[HSE06 hybrid DFT] zinc-blende GaAs (F-43m), Ga on As's site next to Si on As's site, charge +1, spin 1, about Cs symmetry (remark: the ground state is unsure): summed spin population Σρ(As) = 0.72 electrons, summed spin population Σρ(Ga) = 1.28 electrons, summed spin population Σρ(Si) = 0.00 electrons